We ran MACE-MPA-0 (machine-learned potential) on orthorhombic lanthanum zirconium germanide LaZr2Ge in Cmcm, no. 63 and found that its Voigt–Reuss–Hill shear modulus is 25.65 GPa, its modulus of elasticity (Hill average) is 67.31 GPa, its ν_VRH is 0.312, its longitudinal sound speed in the polycrystalline material is 3.787 km/s, its vt (polycrystal) is 1.979 km/s and its Debye temperature derived from elastic moduli is 225.5 K.

When rhombohedral tin bismuth lead oxide SnBi2PbO6 in R3, no. 146 is calculated with evGW0@r2SCAN, the calculated Eg is 3.02 eV.

When rhombohedral intermetallic Ti2Co3Cu in R-3m, no. 166 is calculated with PET-OMat-S (machine-learned potential), the average volume per atom is 12.6 Å^3/atom.

We ran WC on MgLa2GeO6 in R-3 (-2% biaxial strain in the (0001) plane) and found that its electron band mass is 1.39 m_0.

We ran HSE on tetragonal Na2CdGeO4 in I-4, no. 82 and found that its calculated Eg is 3.81 eV.

When trigonal lithium scandium arsenide Li3ScAs2 in P-3m1, no. 164 is calculated with MGGAC, the calculated Eg is 0.37 eV.

We ran rVV10 on orthorhombic C6H4IN3 in Fdd2, no. 43 (remark: doubtful) and found that its electron band mass is 1.44 m_0.

When tetragonal palladium gold phosphide Pd5AuP in P4/mmm, no. 123 is calculated with SCAN, the E_form is -0.36 eV per atom.

We ran GGA-PBEsol on tetragonal manganese platinum nitride Mn3PtN in P-4m2, no. 115 (remark: doubtful) and found that its MCA energy (positive for easy-axis anisotropy) is -0.454 meV per atom and its MAE density (easy axis if positive) is -6.425 MJ/m³.

We ran MACE-MPA-0 (machine-learned potential) on triclinic intermetallic FeCo3Pd in P-1, no. 2 (+1.5% uniaxial strain along [010], other dimensions held) and found that its strain energy Es is 2.420 meV per atom and its stress along the uniaxial loading direction (positive for tension) is 4.150 GPa.

When rhombohedral scandium thallium selenide ScTlSe2 in R-3m, no. 166 is calculated with PET-OMat-S (machine-learned potential), the bulk modulus B is 43 GPa.

We ran GGA-PBEsol on Cu2GaAlS4 in I-4 and found that its average volume per atom is 18.2 Å^3/atom.

When rhombohedral SbGaSe2Te in R3m, no. 160 (at 4 GPa) is calculated with rev-vdW-DF2, the average volume per atom is 24.0 Å^3/atom.

When monoclinic NbOCl2 in C2/m, no. 12 is calculated with HSE06+D3, the average volume per atom is 20.4 Å^3/atom.

When monoclinic Fe2Pt2PdMn2Ni in C2/m, no. 12 is calculated with PET-OMat-S (machine-learned potential), the average volume per atom is 13.7 Å^3/atom.

We ran GGA-PBEsol on trigonal intermetallic La2Ag2ZnCd in P-3m1, no. 164 and found that its average volume per atom is 23.3 Å^3/atom.